When a (111) film of Au (about 12 Å thick, with Pt for the outermost Au) is calculated with PBE, the work function is 5.7 eV.

We ran PBEsol on the (100) facet of CHfZr in Pmn21 (10.0 Å film) and found that its work function is 3.2 eV.